Computed values

Ge(NMe2)4 adsorbed on hydroxylated α-Al2O3(0001), with 15.3 bridging OH per nm², non-dissociative adsorption, θ = 0.73 nm⁻² | ωB97M-V//r2SCAN+rVV10 (remark: not checked against measurements) | adsorption energy, defined as E(adsorbate/surface) − E(surface) − E(free adsorbate) -1.07 eV
CO2 adsorbed on non-crystalline SiO2 after drying, with strained, exposed Si atoms and 1.4 free OH per square nanometre, non-dissociative adsorption, θ = 0.69 nm⁻² | HSE06-D3//r2SCAN+rVV10 (remark: the same calculation in r2SCAN+rVV10 missed its lab check; one small patch, and a learned potential made the glass; the surface is metastable, as it has a lower form; at best metastable, as a reacted form is lower in r2SCAN+rVV10) | adsorption energy, defined as E(adsorbate/surface) − E(surface) − E(free adsorbate) -0.34 eV
MgCp2 adsorbed on bare Si(100), with buckled dimers (p(2×2)), non-dissociative adsorption, θ = 0.85 nm⁻² | r2SCAN+rVV10 (remark: this method missed its lab check; partly dissociated, with a bond stretched by over 18%) | adsorption energy, defined as E(adsorbate/surface) − E(surface) − E(free adsorbate) -2.13 eV
tBuOH adsorbed on fluorinated monoclinic HfO2(-111), with 18.3 F per nm², non-dissociative adsorption, θ = 0.76 nm⁻² | r2SCAN+rVV10 (remark: not checked against measurements; the surface is metastable, as it has a lower form; a bond of the surface opens) | adsorption energy, defined as E(adsorbate/surface) − E(surface) − E(free adsorbate) -1.43 eV